DFT results

crystal & space group & functional & cell volume per atom [Å³ per atom] \\
\hline
CoRb$_4$Si$_2$O$_7$ & P$\bar{1}$, no. 2 & r2SCAN+U & 18.7 \\
C$_{13}$H$_{18}$N$_2$O$_3$Sn & P$\bar{1}$, no. 2 & r2SCAN+rVV10 & 8.8 \\